Computed values

Q: What does r²SCAN+rVV10 give for HgPbSe$_{4}$Sn$_{2}$ (Pmmm)?
A: The average DOS within approximately ±0.2 eV of the Fermi level is 0.134 states/eV per atom.

Q: What does PBEsol+D3 give for BaCaCu$_{2}$Si$_{2}$ (P$\bar{3}$m1)?
A: The average DOS within approximately ±0.2 eV of the Fermi level is 0.713 states/eV per atom.

Q: What does r2SCAN give for AgLuZn$_{2}$ (R$\bar{3}$m) (cell parameters taken from LaAgZn$_{2}$)?
A: The average DOS within approximately ±0.2 eV of the Fermi level is 0.702 states/eV per atom, the mean Fermi velocity ⟨v$_{F}$⟩ is 5.848 10⁵ m/s, the Drude plasma energy ħω_p averaged over directions is 5.941 eV, the unscreened plasma energy in the basal plane is 6.396 eV, the free-carrier plasma energy in the c direction is 4.906 eV and the orientationally averaged ρλ figure of merit is 10.01 10⁻¹⁶ Ω m².

Task: estimate the HSE06 result for FeW$_{3}$ (Fm$\bar{3}$m) (remark: not the ground state).
Answer: average DOS within approximately ±0.2 eV of the Fermi level 0.471 states/eV per atom, spin polarisation in the vicinity of the Fermi level 25.63 %, VRH shear modulus G 102.8 GPa, Hill-averaged Young's modulus 272.7 GPa, second-order elastic constant C$_{11}$ 372.4 GPa and second-order elastic constant C$_{12}$ 207.0 GPa

Q: What does r²SCAN+rVV10 give for HfSeTe (P3m1) (+2.4% [11$\bar{2}$0] uniaxial strain)?
A: The average DOS within approximately ±0.2 eV of the Fermi level is 0.171 states/eV per atom.

Q: What does r2SCAN give for YZrIr2Al (I-4m2) (-1.2% uniaxial strain along [001])?
A: The average DOS within approximately ±0.2 eV of the Fermi level is 0.738 states/eV per atom, the strain energy is 1.215 meV per atom and the stress along the uniaxial loading direction (positive for tension) is -1.674 GPa.

Q: What does LDA give for VAu3 (P4/nmm)?
A: The average DOS within approximately ±0.2 eV of the Fermi level is 0.755 states/eV per atom.

Q: What does PBEsol+SOC give for Cl$_{6}$CrMg (R$\bar{3}$)?
A: The average DOS within approximately ±0.2 eV of the Fermi level is 0.524 states/eV per atom, the highest spin magnetic moment among all atomic sites is 2.196 μB and the largest magnitude of the atomic orbital moment μ$_{L}$ is 0.038 μB.

Task: estimate the MS0 result for SrAs3 (C2/m).
Answer: average DOS within approximately ±0.2 eV of the Fermi level 0.044 states/eV per atom

Q: What does LAK give for CuGeIn (F$\bar{4}$3m)?
A: The average DOS within approximately ±0.2 eV of the Fermi level is 0.199 states/eV per atom and the mean Fermi velocity ⟨v$_{F}$⟩ is 8.784 10⁵ m/s.

Q: What does HISS give for Cu$_{2}$PtTi (Cmmm)?
A: The average DOS within approximately ±0.2 eV of the Fermi level is 0.334 states/eV per atom and the mean Fermi velocity ⟨v$_{F}$⟩ is 5.920 10⁵ m/s.

Q: What does PBEsol give for CaGa$_{6}$Pd (P4/mmm)?
A: The average DOS within approximately ±0.2 eV of the Fermi level is 0.260 states/eV per atom.

Task: estimate the WC result for Cu$_{3}$PtSr$_{2}$ (R$\bar{3}$m).
Answer: average DOS within approximately ±0.2 eV of the Fermi level 0.517 states/eV per atom

Q: What does optB88-vdW give for Al$_{3}$CoSc$_{3}$Sn$_{2}$ (P$\bar{6}$2m)?
A: The average DOS within approximately ±0.2 eV of the Fermi level is 0.390 states/eV per atom.

Q: What does HSE12s give for CuNi$_{2}$Zr (I$\bar{4}$m2)?
A: The average DOS within approximately ±0.2 eV of the Fermi level is 0.215 states/eV per atom and the mean Fermi velocity ⟨v$_{F}$⟩ is 7.533 10⁵ m/s.

Task: estimate the vdW-DF-cx result for NSc$_{2}$ (P$\bar{3}$m1).
Answer: average DOS within approximately ±0.2 eV of the Fermi level 0.952 states/eV per atom and mean Fermi velocity ⟨v$_{F}$⟩ 2.400 10⁵ m/s

Q: What does PBEsol give for CuInPbTe3Se (P1)?
A: The average DOS within approximately ±0.2 eV of the Fermi level is 0.288 states/eV per atom.

Q: What does WC give for TaFeCoSi (F-43m)?
A: The average DOS within approximately ±0.2 eV of the Fermi level is 0.270 states/eV per atom, the mean Fermi velocity ⟨v$_{F}$⟩ is 2.635 10⁵ m/s, the spin polarisation in the vicinity of the Fermi level is 91.12 % and the highest spin magnetic moment among all atomic sites is 1.078 μB.

Task: estimate the r²SCAN+SOC result for Ge$_{3}$HfPt$_{2}$ (Pm).
Answer: average DOS within approximately ±0.2 eV of the Fermi level 0.531 states/eV per atom

Q: What does HISS+SOC give for A15 niobium-germanium (-1.5% [001] uniaxial strain)?
A: The average DOS within approximately ±0.2 eV of the Fermi level is 0.807 states/eV per atom.

Q: What does LAK give for AlCo$_{2}$Ge (P4/mmm) (cell parameters taken from Co$_{2}$AlSi)?
A: The average DOS within approximately ±0.2 eV of the Fermi level is 0.241 states/eV per atom, the mean Fermi velocity ⟨v$_{F}$⟩ is 7.149 10⁵ m/s, the spin polarisation in the vicinity of the Fermi level is 42.66 % and the highest spin magnetic moment among all atomic sites is 0.782 μB.

Q: What does HSE06 give for CuSi (Immm) (under an applied pressure of 10 GPa)?
A: The average DOS within approximately ±0.2 eV of the Fermi level is 0.188 states/eV per atom.

Q: What does r2SCAN give for 1T-tantalum(IV) sulfide (P$\bar{3}$m1) (uniaxial ε_[11$\bar{2}$0] = +3.6%, ε$_{⊥}$ = 0)?
A: The average DOS within approximately ±0.2 eV of the Fermi level is 0.548 states/eV per atom and the mean Fermi velocity ⟨v$_{F}$⟩ is 5.076 10⁵ m/s.

Task: estimate the r2SCAN result for MoZn2Al (P4/mmm) (+3% shear strain between [100] and [001]).
Answer: average DOS within approximately ±0.2 eV of the Fermi level 0.552 states/eV per atom, mean Fermi velocity ⟨v$_{F}$⟩ 3.775 10⁵ m/s, strain energy 4.422 meV per atom and shearing stress (τ) 3.280 GPa

Q: What does HSE06 give for Ba$_{3}$La (P$\bar{6}$m2) (cell parameters taken from Ba$_{3}$Sr)?
A: The average DOS within approximately ±0.2 eV of the Fermi level is 1.789 states/eV per atom.

Task: estimate the HSE06 result for Nb3Mo (Cmcm).
Answer: average DOS within approximately ±0.2 eV of the Fermi level 0.897 states/eV per atom

Q: What does LDA give for C$_{4}$Hf$_{2}$TaW (I4/mmm)?
A: The average DOS within approximately ±0.2 eV of the Fermi level is 0.286 states/eV per atom.

Task: estimate the PBEsol result for S$_{6}$TiVZr (P3m1).
Answer: average DOS within approximately ±0.2 eV of the Fermi level 0.247 states/eV per atom, spin polarisation in the vicinity of the Fermi level 64.49 % and highest spin magnetic moment among all atomic sites 1.347 μB

Q: What does r²SCAN+SOC give for AgAu2Al (Cm) (on the lattice of MgAu2Al)?
A: The average DOS within approximately ±0.2 eV of the Fermi level is 0.293 states/eV per atom and the mean Fermi velocity ⟨v$_{F}$⟩ is 9.975 10⁵ m/s.

Q: What does AM05 give for AuRh$_{3}$ (P$\bar{6}$m2)?
A: The average DOS within approximately ±0.2 eV of the Fermi level is 1.635 states/eV per atom and the mean Fermi velocity ⟨v$_{F}$⟩ is 2.947 10⁵ m/s.

Q: What does BEEF-vdW give for MoSi$_{6}$Zr (P4/mmm) (cell parameters taken from ZrMoAl$_{6}$)?
A: The average DOS within approximately ±0.2 eV of the Fermi level is 0.664 states/eV per atom, the spin polarisation in the vicinity of the Fermi level is -6.82 % and the highest spin magnetic moment among all atomic sites is 0.486 μB.

Q: What does OFR2 give for BaCd$_{5}$ (P6/mmm) (cell parameters taken from BaAg$_{5}$) (remark: doubtful)?
A: The average DOS within approximately ±0.2 eV of the Fermi level is 0.357 states/eV per atom.